DFT results

[hybrid DFT (HSE06)] wurtzite GaN, Al_{Ga}-Li_{Ga}, charge 0, spin 1, about C1 symmetry, nucleus: Ga with 4 N at 1.93 to 1.95 Å, 1.95 Å from the atom with the most spin, the lower in isotropic coupling's size of 2 such (remark: the isotropic part lacks core polarization): principal ⁶⁹Ga hyperfine value (smallest in size) = -48.9 MHz, principal ⁶⁹Ga hyperfine value (middle in size) = -49.9 MHz, principal ⁶⁹Ga hyperfine value (largest in size) = -51.3 MHz